First-principles data

Calculations on the (110) surface of Ca4Ir [I41/amd] (ending in 2 Ca over Ir) with r2SCAN yield a directionally averaged tensile surface stress of 0.4 N/m.

Calculations on the (100) surface of L10 MnIr [P4/mmm] (ending in half a plane of Mn over Ir) with r2SCAN yield a directionally averaged tensile surface stress of 1.6 N/m.